First-principles data

Calculations on an Os-on-Hf substitution (Os<sub>Hf</sub>) in monoclinic HfO<sub>2</sub> (space group #14) (charge -2, atom: O with 3 Hf at 2.12 to 2.23 Å and 1 Os at 2.33 Å, 2.3 Å from the defect) with HSE06 ΔSCF on r2SCAN geometries (remark: such values missed their lab check) yield an O 1s XPS chemical shift vs. the equivalent site in the defect-free crystal of -0.92 eV and an O 1s BE shift referenced to the mean over O sites in the pristine host of -0.66 eV.
Calculations on the gas-phase protolytic release of cyclopentadiene from CpRh(butadiene) by HBr, leaving Rh(CH<sub>2</sub>CHCHCH<sub>2</sub>)Br with ωB97X-D3(BJ) yield a length of the newly formed Rh–Br bond in the first product of 2.37 Å, a Rh-Br Mayer BO (bond formed, product 1) of 0.86, a Hirshfeld atomic charge of rhodium in product 1 of 0.31 e, a length of the newly formed H–C bond in the second product of 1.11 Å and a Mayer bond order of the new H-C bond in the second product of 0.92.
Calculations on gaseous ZnMe(NEtMe) (name: (ethylmethylamido)(methyl)zinc) with binary-encounter-Bethe (BEB) theory on G0W0 levels//ωB97X-D3(BJ) (remark: not checked against measurements) yield an electron energy at the ionization cross section maximum of 78 eV.
With DD-r2SCAN + one-dimensional multiphonon theory with HSE06 coupling, we obtain for an O–P defect pair (O<sub>i</sub>–P<sub>Si</sub>) in β-Si<sub>3</sub>N<sub>4</sub> (net spin 1 μB at charge 0 and 0 μB at charge -1) (remark: it has rearranged away from the named sites; from an extrapolated curve; other routes probably dominate; such values missed their lab check badly, and real capture can be far faster) a direct multiphonon hole capture cross-section at 300 K, charge state -1 of 1.2e-16 cm².
With PW6B95-D3(BJ)//ωB97X-D3(BJ), we obtain for RhH(CO)<sub>3</sub> + Cl<sub>2</sub> → RhHCl<sub>2</sub>(CO)<sub>3</sub> (gas phase, oxidative addition) (remark: the same calculation in ωB97M-V missed its lab check on transition metals' reaction enthalpies; the path may end in a higher isomer of the product) a reaction enthalpy ΔH<sub>r</sub> (298 K) of -198.0 kJ mol⁻¹.
With r2SCAN, we obtain for a C interstitial defect (C<sub>i</sub>) in β-Ga<sub>2</sub>O<sub>3</sub> (charge +4) a smallest eigenvalue of the on-site force-constant matrix of C of 20.8 eV/Å², a middle eigenvalue of the on-site force-constant matrix of C of 57.6 eV/Å² and an on-site IFC of C (stiffest axis) of 80.9 eV/Å².
With r2SCAN on r2SCAN+rVV10 geometries, we obtain for the reaction Si-H + H2 → Si-H + H2 of one molecule with one Si-H bond in hydrogenated amorphous silicon carbon nitride (SiCN:H) with 21 at.% H (model composition Si<sub>46</sub>N<sub>32</sub>C<sub>26</sub>H<sub>28</sub>) (at one 1.49 Å bond picked as typical, with the attacked Si bonded to 1 H, 2 N and 1 C, and the leaving H to 1 Si) (remark: barely checked against measurements; the glass is a bond-switching model; other bonds change too; this glass's gap and easiest reactions may be those of defects; probably about 0.2 eV too low, to judge by coupled cluster on molecules) a saddle-point energy (isolated molecule + pristine glass taken as zero) of 2.61 eV and a transition-state energy above the molecule's lowest state beside the bond of 2.66 eV.
With r2SCAN, we obtain for an Au interstitial defect (Au<sub>i</sub>) in rhombohedral LaAlO<sub>3</sub> (space group #167) (remark: the spin is unsure; a lower state may be missing; the guest may have taken a host atom's site) a number of unpaired spins in charge state -1 of 0.0.
With r2SCAN, we obtain for a Zn atom (bonded to 4 O; 2.78 Å from the defect) at interstitial H (charge -1; as H on metal; nearest metals Zn at 1.8 Å, In at 2.0 Å, Zn at 2.8 Å, Zn at 3.0 Å and In at 3.0 Å) in amorphous indium-zinc oxide (1:2 In:Zn) (remark: not checked against measurements; a learned potential made the glass; usually not the lowest form at this charge; without the cell's charged background, about 0.2 eV higher per unit of positive charge; with the core hole its sign may differ) an initial-state contribution to the Zn 1s binding energy shift from the average over Zn atoms in the defect-free film of -0.36 eV and a change in the atom's initial-state Zn 1s binding energy on introducing the defect of -0.11 eV.
With optB86b-vdW, we obtain for a bilayer of GaSe-type GaInSe2 (Se-In-Ga-Se from the bottom) on GaSe-type GaInSe2 (Se-Ga-In-Se from the bottom) sliding from AbbA BaaB to AbbA CbbC stacking (sites lettered from the bottom, anions in capitals) (remark: not checked against measurements) a lattice parameter fixed to that of the isolated monolayer of 3.893 Å.
Calculations on an O atom (bonded to 4 In; 3.12 Å from the defect) at interstitial H (charge -1; as a hydroxyl; nearest metals In at 2.5 Å, In at 2.7 Å, In at 2.8 Å, In at 2.9 Å and In at 2.9 Å) in amorphous In2O3 with r2SCAN (remark: such values missed their lab check; a learned potential made the glass; it may ionize in a larger cell; metals trap two of the electrons, and in HSE06 such forms are almost never as stable as charge +1; includes a lasting rearrangement of the glass; the sign means little, as η is near 1) yield a ¹⁷O QCC (C_Q) of 1.72 MHz and an electric field gradient asymmetry parameter of 0.94.
Calculations on substitutional Ga on an Hf site near the amorphous HfO<sub>2</sub>/amorphous In<sub>3</sub>GaZn<sub>2</sub>O<sub>8</sub> interface (1.4 Å into the amorphous HfO2 from interface 1, at a site bonded to 6 O) with HSE06 (remark: one site in one model) yield an integrated spin density in charge state -1 of 0.00 μB, a minimum bond length at the Ga atom (Ga–O bond), charge state -1 of 1.901 Å and a net atomic charge on the Ga atom from IAO population analysis, charge state -1 of 1.06 e.
Calculations on layered hexagonal (held flat) AlN with Li on 12.5% of the cation sites and Si on 25% of the cation sites (stress-free, one quasi-random Al30Si12Li6N48 cell) with PBEsol (remark: not checked against measurements) yield an energy difference from the wurtzite phase, E − E<sub>wurtzite</sub> of 185.1 meV per formula unit.
Calculations on In at the Σ13 (510)[001] symmetric tilt grain boundary in fcc Cu (one solute atom per 0.98 nm²) with RPBE (remark: only its sign in r2SCAN was checked against measurements) yield a Rice-Wang embrittlement energy per solute atom, signed negative for embrittlers and positive for cohesion enhancers, solute at its lowest-energy site on either fracture surface of -0.08 eV.
With DD-PBE0 on HSE06 geometries, we obtain for a Mn-on-Ge substitution (Mn<sub>Ge</sub>) in rutile GeO<sub>2</sub> (charge 0, spin 3/2, about D2h symmetry, nucleus: Ge with 6 O at 1.87 to 1.91 Å, 2.87 Å from the atom with the most spin, mean of 2 alike) a nuclear quadrupole coupling constant C<sub>Q</sub> of ⁷³Ge of 17.5 MHz and a Voronoi spin population of the atom of 0.006 electrons.
Calculations on an O atom (bonded to 2 Ga and 2 Zn; to 2 Ga and 1 Zn without the defect; 2.56 Å from the defect) at interstitial H (charge -1; as H on metal; nearest metals Ga at 1.5 Å, Zn at 2.8 Å, Zn at 2.9 Å, Ga at 3.1 Å and Ga at 3.2 Å) in amorphous gallium-zinc oxide (1:1 Ga:Zn) with LAK on r2SCAN geometries (remark: such values missed their lab check; a learned potential made the glass; usually not the lowest form at this charge) yield a ¹⁷O QCC (C_Q) of -2.22 MHz.
Calculations on a Zn atom (neighbours O at 1.91, 2.02, 2.16 and 2.16 Å; H at 1.73 Å; nearest metal In at 2.98 Å; 1.73 Å from the defect) at an O vacancy with one H 3.6 Å away (charge -1; as H on metal; the missing O was bonded to 2 In, 1 Ga and 1 Zn; the metals nearest to the vacant site are Zn at 1.8 Å, In at 1.8 Å, Zn at 2.5 Å, In at 2.7 Å and In at 3.5 Å) in a-InGaZnO (In:Ga:Zn = 4:1:1) with r2SCAN (remark: such values missed their lab check; a learned potential made the glass; it may ionize in a larger cell; metals trap two of the electrons, and in HSE06 such forms are almost never as stable as charge +1; the sign means little, as η is near 1) yield a QCC C_Q for Zn-67 of 19.1 MHz and an electric field gradient asymmetry parameter of 0.89.
Calculations on HCHO adsorbed on Mo(110) with an I precoverage of 6.2 nm⁻² (1.12 nm² cell) with r2SCAN+rVV10//rev-vdW-DF2 (remark: the same calculation in rev-vdW-DF2 missed its lab check on clean surfaces) yield an E<sub>ad</sub> (negative = bound) of -1.61 eV and an adsorption energy penalty vs. the clean surface (positive = weaker binding) of 1.07 eV.
With HSE06, we obtain for C on Ga's site with added H near the interface of Al2O3 on GaN(0001) (1.3 Å into the GaN from interface 1, the Ga face, (0001), of GaN against Al2O3) (remark: one site in one model; shallow levels aren't counted; the passivant doesn't stay bonded at the defect; its depth differs with its charge) a stable defect charge at E<sub>F</sub> − E<sub>V</sub> = 0, with E<sub>V</sub> that of GaN of 2 e and a q(E<sub>F</sub> = E<sub>CBM</sub>), GaN of 0.00 e.
Calculations on polar Pca2₁ Hf<sub>0.5</sub>Zr<sub>0.5</sub>O<sub>2</sub> containing Gd on 6.25% of cation sites together with compensating O-site vacancies on 1.56% of O sites ((001) film at +2% biaxial strain, one quasi-random Hf15Zr15Gd2O63 cell, uniform polarization reversal with oxygen crossing the cation planes, through Pbcm) with r2SCAN+rVV10 (remark: this method missed its lab check; real films switch at far lower fields) yield an intrinsic coercive field from the maximum slope of the switching path, forward of 16.1 MV/cm and a homogeneous-switching coercive field from the path's steepest slope, backward of 15.4 MV/cm.
With r2SCAN, we obtain for an In atom (neighbours O at 2.10, 2.13, 2.16, 2.17 and 2.47 Å; nearest metal Ga at 2.96 Å; 2.15 Å from the defect) with the most spin in its sphere at an O vacancy with one H 2.9 Å away (charge 0; as H on metal; the missing O was bonded to 3 In and 1 Ga; the metals nearest to the vacant site are In at 1.8 Å, In at 2.2 Å, Ga at 2.2 Å, In at 3.4 Å and In at 3.6 Å) in amorphous InGaZnO4 (remark: not checked against measurements; a learned potential made the glass; it may ionize in a larger cell; this method's Ga and In couplings were 30 to 70% too small in two measured radicals; the isotropic part lacks core polarization; this form is never the stable one in HSE06) an A<sub>iso</sub>(¹¹⁵In) of 1898 MHz, a weakest principal hyperfine coupling to the indium-115 nucleus of 1845 MHz, an intermediate-magnitude principal value of the ¹¹⁵In hyperfine tensor of 1852 MHz and a largest-magnitude principal value of the ¹¹⁵In hyperfine tensor of 1998 MHz.
Calculations on the reaction H2O(g) → O(surface) + H2(g) on initially bare 4H-SiC(11-20), after adsorbing 0.9 O per nm² (1.07 nm² cell) with rev-vdW-DF2//r2SCAN+rVV10 (remark: r2SCAN+rVV10 missed its lab check on metals; a rebuilt layer, which a real surface needn't reach; this coverage is unstable against its neighbours, or a lower structure was missed) yield a mean reaction energy between zero coverage and this coverage of -0.56 eV.
With r2SCAN+rVV10, we obtain for wurtzite ZnO with Li on 25% of the cation sites and B on 25% of the cation sites (stress-free, one quasi-random Zn24Li12B12O48 cell) a mean net Bader charge of Li of 0.90 e.
Calculations on Al on Si's site next to Mg on Si's site in α-quartz SiO2 (space group P3221) (in its lowest form at each charge) with r2SCAN (remark: depends on the cell's size; not checked against measurements) yield a lowest eigenvalue of the elastic dipole tensor in charge state -1, with the Fermi level at the VBM (positive for lattice expansion) of -11.2 eV, an intermediate principal value of the elastic dipole tensor (positive = expansive) for charge state -1, Fermi level at the VBM of 11.2 eV and a P<sub>1</sub> in the -1 charge state for E<sub>F</sub> = E<sub>v</sub> (elastic dipole principal values ordered P<sub>1</sub> ≥ P<sub>2</sub> ≥ P<sub>3</sub>, positive for dilatation of the crystal) of 16.3 eV.
With HSE06, we obtain for a Pt-on-Zn substitution (Pt<sub>Zn</sub>) in ZnTe a zero-phonon line (ZPL) for electron capture at q = 0 of 1.35 eV, a Franck–Condon shift for electron capture at charge 0 of 0.20 eV, an average phonon energy for electron capture in charge state 0 of 17 meV, a lower limit on the Huang–Rhys factor for electron capture by a center of charge 0 of 11.4, a classical barrier for nonradiative electron capture in the 0 charge state of 1.69 eV and an E<sub>em</sub> (radiative e⁻ capture, initial charge 0) of 1.16 eV.
Calculations on gas-phase DEA to GaCl<sub>2</sub>(hmds) forming GaCl<sub>2</sub>⁻ + hmds (hmds: bis(trimethylsilyl)amido) with ωB97M-V//ωB97X-D3(BJ) (remark: not checked against measurements) yield a thermodynamic energy threshold E<sub>thr</sub> at 0 K of 0.83 eV.
With r2SCAN+rVV10, we obtain for a single Hf adatom on 1L-WS<sub>2</sub> (remark: functionals disagree on its spin) an adatom–S bond length (shortest) at the lowest-barrier diffusion transition state of 2.39 Å, an adatom height at the transition state of the easiest hop, relative to the clean surface's outermost atom of 1.61 Å, a Bader charge at the saddle point for the most favorable hop of 1.09 e and an absolute Hirshfeld spin moment of the adatom at the saddle point of the easiest hop of 2.05 μB.
Calculations on the ligand transfer F* + TiCl4 → Cl* + TiFCl3, which hands Cl to a top Zr atom (originally bonded to 6 F; already with 2 Cl in place of as many F) on β-ZrF<sub>4</sub> (100) surface (1.54 nm² cell) with ωB97M-V//r2SCAN+rVV10 (remark: not checked against measurements; other bonds change too) yield a reaction energy ΔE = E(separated products) − E(separated reactants) of 0.20 eV, a reaction energy with products still adsorbed, relative to the separated reactants of -0.95 eV and a product desorption energy of 1.15 eV.
Calculations on *N<sub>2</sub>H<sub>4</sub> → *NH<sub>2</sub>NH + *H on C<sub>2</sub>H<sub>5</sub>*-precovered Ru(10-15), 5.9 C<sub>2</sub>H<sub>5</sub>* nm⁻² (1.35 nm² cell) with harmonic transition-state theory on r2SCAN+rVV10//rev-vdW-DF2 (remark: the same calculation in rev-vdW-DF2 missed its lab check on clean surfaces' barriers; the layer has a lower arrangement that the search missed; the barrier may be too high, as the path starts above the reactants' lowest state; the search may have missed a lower arrangement of the layer) yield a log10 of the forward rate coefficient in s⁻¹ at 200 °C of 6.4, a log10 of the forward rate coefficient in s⁻¹ at 300 °C of 7.4 and a log10 of the forward rate coefficient in s⁻¹ at 400 °C of 8.2.
With dielectric-dependent r2SCAN hybrid on r2SCAN geometries, we obtain for Ge on As's site at the As core of the 30° Shockley partial in GaAs (space group F-43m) (Burgers vector 1/6⟨112⟩, line along ⟨110⟩, glide plane (111), core structure: glide set, with its core atoms paired along the line, one defect per 16.0 Å of line) (remark: the same calculation in r2SCAN missed its lab check in Si; includes the potential of a charged line, which depends on the cell) a dislocation binding energy of the defect with charge -1, positive if attractive of 0.64 eV.
Calculations on an O atom (neighbours Ga at 1.82 Å (which has 4 O), In at 2.21 Å (7 O), In at 2.22 Å (5 O); 2.97 Å from the defect) at an O vacancy (charge 0; the missing O was bonded to 1 In and 2 Ga; nearest metals In at 1.7 Å, Ga at 1.8 Å, Ga at 2.8 Å, Ga at 3.1 Å and In at 3.3 Å) in amorphous In-Ga oxide (In:Ga = 1:2) (1 eV broadening, energy scale calibrated to ZnO's measured peak) with r2SCAN with a full core hole (remark: not checked against measurements; a learned potential made the glass; includes a lasting rearrangement of the glass) yield a cross section at the 1st of 6 maxima in the O K-edge NEXAFS spectrum of 1.06 Mb, an absolute height of the 2nd of 6 peaks in the oxygen K-edge absorption spectrum of 0.77 Mb, an O K-edge absorption cross section at the 3rd of 6 peaks of 0.67 Mb, an O K-edge absorption cross section at the 4th of 6 peaks of 0.74 Mb, an O K-edge absorption cross section at the 5th of 6 peaks of 0.36 Mb and an O K-edge absorption cross section at the 6th of 6 peaks of 0.39 Mb.
With r2SCAN, we obtain for an O atom (bonded to 2 Ga and 1 Zn; 3.66 Å from the defect) at interstitial H (charge -1; as a hydroxyl; nearest metals Ga at 2.4 Å, Zn at 2.5 Å, Zn at 2.6 Å, Zn at 2.6 Å and Ga at 2.7 Å) in amorphous Ga-Zn oxide (Ga:Zn = 2:1) (remark: such values missed their lab check; a learned potential made the glass; metals trap two of the electrons; includes a lasting rearrangement of the glass) a ¹⁷O QCC (C_Q) of 5.26 MHz and an electric field gradient asymmetry parameter of 0.47.